Q: What does r²SCAN+rVV10 with HSE06 band edges give for Ba(110) on GaN(11−20) (wurtzite structure)?
A: The electron injection barrier is 1.01 eV.

Task: estimate the DFT-r2SCAN result for NiSi(100)/Si(111) interface with C substituted for Si (1.3×10¹⁴ per cm²) (remark: another sort of site lies lower; an idealized interface; this method failed its lab check).
Answer: Schottky barrier height for electrons 0.37 eV and barrier height for hole injection from the contact 0.40 eV

Q: What does r²SCAN+rVV10 with HSE06 band edges give for the Nb<sub>3</sub>Pt(110)/yttrium chromite (100) contact (remark: this method failed a lab check: a barrier's change between two metals on one substrate)?
A: The electron injection barrier is 2.26 eV and the hole injection barrier is 2.18 eV.

Task: estimate the r²SCAN with HSE06 band edges result for PdSi on GaN(10-10) (remark: this method failed its lab check).
Answer: electron injection barrier 0.86 eV and hole injection barrier 2.29 eV

Task: estimate the r²SCAN with HSE06 band edges result for the cobalt distannide/AlGaAs<sub>2</sub>(110) interface (remark: this method failed its lab check).
Answer: electron injection barrier 0.74 eV and hole injection barrier 1.00 eV

Task: estimate the r²SCAN+rVV10 with HSE06 band edges result for P4/mmm SrNb4O6(001) on C2/c Li3TaO4(001) (remark: this method failed a lab check: a barrier's change between two metals on one substrate).
Answer: electron injection barrier 2.18 eV and hole injection barrier 3.98 eV

Task: estimate the r²SCAN+rVV10 with HSE06 band edges result for monolayer ZrS3 on TaSe2 (remark: this method failed a lab check: a barrier's change between two contacts, against spectra).
Answer: electron injection barrier 0.92 eV and hole injection barrier 1.104 eV

Task: estimate the r²SCAN with HSE06 band edges result for the titanium silicon carbide/AlGaN<sub>2</sub>(10-10) interface (remark: this method failed its lab check).
Answer: electron injection barrier 1.49 eV and hole injection barrier 2.69 eV